{"formula": "bare (110) face of Mo", "case": "one impact of a neutral 50 eV Ar atom, incident along the normal, aimed at a point 0.1 Å from the middle of the widest gap between the top atoms, on a line that passes 1.56 Å from Mo at the top and 1.72 Å from Mo at the top, slab at 0 K, depths below the host's highest atom, negative above it", "xc": "r²SCAN molecular dynamics", "remark": "one trajectory, not a mean", "distance from the impinging particle to its closest neighbor after 0.8 fs of simulation time [Å]": 4.22, "distance from the impinging particle to its closest neighbor after 5 fs of simulation time [Å]": 3.62, "distance from the impinging particle to its closest neighbor after 9.2 fs of simulation time [Å]": 3.05, "distance from the impinging particle to its closest neighbor after 13.4 fs of simulation time [Å]": 2.51, "distance from the impinging particle to its closest neighbor after 17.7 fs of simulation time [Å]": 2.05, "distance from the impinging particle to its closest neighbor after 22.4 fs of simulation time [Å]": 1.74}
{"formula": "dimerized Si0.5Ge0.5(100) (2×1) with one Cl adsorbed on every dimer atom", "case": "one impact of a neutral 25 eV Kr atom, incident along the normal, aimed at a point 0.1 Å from the highest Si atom, on a line that passes 0.64 Å from Cl 1.9 Å above the top and 0.10 Å from Si at the top, slab at 0 K, depths below the host's highest atom, negative above it", "xc": "r²SCAN molecular dynamics", "remark": "one trajectory, not a mean", "distance from the impinging particle to its closest neighbor after 57.8 fs of simulation time [Å]": 2.94, "distance from the impinging particle to its closest neighbor after 76.2 fs of simulation time [Å]": 2.71, "distance from the impinging particle to its closest neighbor after 132.5 fs of simulation time [Å]": 2.57, "distance from the impinging particle to its closest neighbor after 216.5 fs of simulation time [Å]": 3.17, "distance from the impinging particle to its closest neighbor after 258.5 fs of simulation time [Å]": 3.23, "distance from the impinging particle to its closest neighbor after 336.5 fs of simulation time [Å]": 4.13}